{"compound": "Cu2CoSc3", "space_group": "P4/mmm", "method": "TM", "remark": "doubtful: it includes the strain energy of another functional's geometry", "formation energy per atom [eV per atom]": -0.2}
{"compound": "CdGaInO4", "space_group": "R3m", "system": "with the lattice vectors of InGaZnO4", "method": "MS2", "calculated lowest direct bandgap [eV]": 1.246}
{"compound": "Mg7S2Se2Te3", "space_group": "R3m", "method": "PET-OMat-S+D3(BJ) (machine-learned potential)", "arithmetic mean of the Voigt and Reuss shear moduli [GPa]": 13.96, "Hill-averaged Young's modulus [GPa]": 37.89, "elastic tensor component C11 [GPa]": 66.49, "elastic tensor component C12 [GPa]": 33.82, "elastic tensor component C13 [GPa]": 29.33, "elastic tensor component C33 [GPa]": 81.01}
{"compound": "AlFe6Si", "space_group": "P4/mmm", "method": "DFT (r2SCAN)", "electronic DOS in a window of about ±0.2 eV centered on the Fermi energy [states/eV per atom]": 0.440, "near-E_F spin polarization [%]": 6.40, "arithmetic mean of the Voigt and Reuss shear moduli [GPa]": 69.63, "Hill-averaged Young's modulus [GPa]": 182.9, "elastic tensor component C11 [GPa]": 196.5, "elastic tensor component C12 [GPa]": 144.5}
{"compound": "C10H8As3O6Ta", "space_group": "C2", "method": "DFT (LDA)", "calculated lowest direct bandgap [eV]": 1.679}
{"compound": "NiCdRbCsF6", "space_group": "F-43m", "system": "FM spin arrangement", "method": "hybrid DFT (HSE06)", "magnetization M [μB per atom]": 0.2}
{"compound": "V2GaAlO8", "space_group": "Cm", "method": "DFT (r2SCAN)", "mean atomic volume [A^3/atom]": 11}
{"compound": "rhenium hexafluoride (ReF6)", "space_group": "R-3", "method": "r2SCAN+D3(BJ)", "unit-cell parameter a [Å]": 5.018, "c lattice constant [Å]": 13.49, "density ρ [g/cm^3]": 5.086, "mean nearest-neighbour (NN) spacing [Å]": 1.838, "experiment": "ReF6 (cubic, Im-3m): density = 4.06 g/cm³"}
{"compound": "Ru2Co4Cu", "space_group": "R3m", "method": "MACE-MPA-0 (machine-learned potential)", "arithmetic mean of the Voigt and Reuss shear moduli [GPa]": 104.6, "Hill-averaged Young's modulus [GPa]": 269.1, "elastic tensor component C11 [GPa]": 391.4, "elastic tensor component C12 [GPa]": 152.1, "elastic tensor component C13 [GPa]": 111.2, "elastic tensor component C33 [GPa]": 368.2}
{"compound": "Na3SeO4F", "space_group": "I4/mcm", "method": "SevenNet-0 (machine-learned potential)", "wavenumber of the lowest-lying optical phonon at the Brillouin zone centre (negative if imaginary) [cm-1]": -109.8}
{"compound": "Sn2NiPd9", "space_group": "P4/mmm", "method": "PET-OMat-S (machine-learned potential)", "elastic tensor component C44 [GPa]": 66.83, "ν_H": 0.362, "longitudinal sound velocity v_l (polycrystalline) [km s⁻¹]": 4.389, "polycrystalline transverse sound velocity [km s⁻¹]": 2.040, "elastic-constant Debye temperature T_D [K]": 272.9}
{"compound": "Ni12Pd3Fe", "space_group": "P4/mmm", "method": "EAM (force field)", "elastic tensor component C44 [GPa]": 97.12, "ν_H": 0.321, "longitudinal sound velocity v_l (polycrystalline) [km s⁻¹]": 5.059, "polycrystalline transverse sound velocity [km s⁻¹]": 2.596, "elastic-constant Debye temperature T_D [K]": 380.5}